Calculated properties

m-hafnium dioxide, interstitial fluorine atom paired with an interstitial fluorine atom, charge -2, atom: O with 3 Hf at 2.06 to 2.12 Å, 1 F at 2.25 Å and 2 O at 2.46 to 2.67 Å, 2.3 Å from the defect by r²SCAN ΔSCF (remark: such values missed their lab check) => O 1s binding energy shift with respect to the corresponding site in the pristine bulk -0.71 eV, O 1s binding energy minus its site-averaged value in the defect-free lattice -0.96 eV, initial-state contribution to the O 1s core-level shift relative to the same site in the perfect crystal -0.69 eV, final-state contribution to the O 1s core-level shift relative to the same site in the perfect crystal -0.02 eV
amorphous InGaZnO4 of low density (5.53 g/cm³), O atom (of a hydroxyl; neighbours Zn at 2.09 Å (which has 4 O), Ga at 2.11 Å (5 O), In at 2.15 Å (5 O); H at 0.993 Å; 0.99 Å from the defect) at interstitial H (charge +1; as a hydroxyl; nearest metals Zn at 2.5 Å, In at 2.6 Å, Zn at 2.6 Å, Ga at 2.7 Å and Zn at 2.9 Å) by r²SCAN ΔSCF (remark: a learned potential made the glass; the structure isn't a minimum in HSE06; includes a lasting rearrangement of the glass; without the cell's charged background, about 0.2 eV higher per unit of positive charge) => O 1s chemical shift in binding energy, referenced to the average of all O sites in the defect-free film 1.45 eV